With PBEsol, we obtain for Ag2Cu3Ni (space group C2/m, monoclinic) a volume of 13.1 Å3/atom.
With PBE, we obtain for gallium at the silicon position (Ga_Si) in stishovite (O2Si) (space group P4_2/mnm, tetragonal) (substituted fraction x = 1/8) (remark: doubtful: it includes the strain energy of another functional's geometry) a substitutional energy of 4.71 eV.
When Te (P3121) is measured, the work function is 4.7 eV (polycrystal, preferred literature value). Calculations on trigonal Te(10-11) surface (space group P3_121, trigonal) (11.6 Å thick) with PBEsol yield a vacuum work function of 5.20 eV.
With PBEsol, we obtain for CLi2P2 (space group Fmmm, orthorhombic) a volume of 23.5 Å3/atom.